## InAlP2 (P-4m2) with C on 3.12% of the In sites (3.4×10²⁰ cm⁻³), ordered alloy, periodic array of neutral dopants, at the undoped r2SCAN lattice, site symmetry m, no spin-orbit coupling
TASK on r2SCAN geometries results
remark: not checked against measurements; another form is close in energy, and other methods may prefer it
computed band-centre energy of the second-lowest minority-spin gap-state band, referenced to the VBM: 2.34 eV
computed bottom of the second-lowest minority-spin impurity band in the gap above the valence band edge: 2.07 eV
computed E_max of the second-lowest minority-spin gap-state band above the VB edge: 2.53 eV
electron occupancy of the next-to-lowest minority-spin impurity band in the gap: 0.0 %
localization on C of the next-to-lowest minority-spin impurity band in the gap: 14 %
proportion of the second-lowest in-gap impurity band localised on the neighbours of C (minority spin): 26 %

## zinc-blende SiC (3C, F-43m) with 6.25% Mg substitution on the Si sublattice (3.0×10²¹ dopants/cm³), periodic neutral impurities, r2SCAN lattice of the undoped host, spin-orbit coupling neglected
HSE06 on r2SCAN geometries results
remark: not checked against measurements; its carriers are neither clearly free nor bound; the valence band edge is ill-defined
computed band-centre energy of the second-lowest minority-spin gap-state band, referenced to the VBM: 0.87 eV
computed bottom of the second-lowest minority-spin impurity band in the gap above the valence band edge: 0.71 eV
computed E_max of the second-lowest minority-spin gap-state band above the VB edge: 1.10 eV
electron occupancy of the next-to-lowest minority-spin impurity band in the gap: 3 %
localization on Mg of the next-to-lowest minority-spin impurity band in the gap: 6 %
proportion of the second-lowest in-gap impurity band localised on the neighbours of Mg (minority spin): 48 %